DFT results

Within DFT-r2SCAN, the (101) surface of AgHg2GaSe4 (I-42m) (remark: perhaps lowered by a distortion) is found to have a surface energy γ of 0.23 J m-2.

The (131) surface of CeSc2S4 (Cmcm) was studied in DFT-r2SCAN, where its surface energy γ equals 0.73 J m-2.

Within r2SCAN+rVV10, a (111)-oriented Cu$_2$MgS$_3$SeSi surface (No. 8) is found to have a surface energy γ of 0.71 J m-2.

Within DFT-r2SCAN, a (100)-oriented BiCl$_2$NdO$_2$ surface (No. 99) is found to have a surface energy γ of 0.78 J m-2.

Within DFT-r2SCAN, the (311) surface of VPd6Al (Fm-3m) is found to have a surface energy γ of 1.79 J m-2.

a (001)-oriented GaGeLiO$_4$ surface (No. 74) was studied in DFT-r2SCAN, where its surface energy γ equals 1.25 J m-2.

a (010)-oriented AsSc$_4$Te$_3$ surface (No. 65) was studied in DFT-r2SCAN, where its surface energy γ equals 0.47 J m-2.

a (110)-oriented La$_3$Sc$_2$Ga$_3$O$_{12}$ garnet surface was studied in DFT-r2SCAN, where its surface energy γ equals 1.52 J m-2.